Computed values

Crystal  Symmetry  lab value  Theory  Shear modulus [GPa]  Modulus of elasticity in tension [GPa]
FeSi$_2$  #64  Young's modulus 205 GPa  r2SCAN  147  354
K$_2$SiS$_4$  #5  -  r2SCAN  6  16
La$_2$YMg$_2$  #139  -  PBEsol  20  51
Nb$_3$Te$_4$  #176  -  r²SCAN+rVV10  41  102
CdMn7In16O32  Cm  -  r²SCAN+U  53  143
SiAs$_3$  #166  -  r2SCAN  16  38
Cd$_5$P$_2$I$_4$  #8  -  r²SCAN+rVV10  10  27
ScHfIr$_2$BiTe  #82  -  r2SCAN  60  158
Nd$_3$Sc$_2$Ge$_3$  #193  -  PBEsol  39  98
LaAg$_8$Ga$_4$  #140  -  PBEsol  12  36
ZrB$_2$  #141  ZrB2 (P6/mmm): shear modulus 220 GPa (ceramic); ZrB2 (hexagonal, P6/mmm): Young's modulus 503 GPa  r2SCAN  224  515
Ba$_2$GeTe  #63  -  r²SCAN+rVV10  18  46
Ge$_5$As$_4$P$_{25}$  #2  -  r²SCAN+rVV10  16  41
WMo2O6  P-31m  -  r²SCAN+U  99  262
Be$_2$GeCN$_4$  #82  -  r2SCAN  205  486
V$_2$C  #164  -  r2SCAN  98  258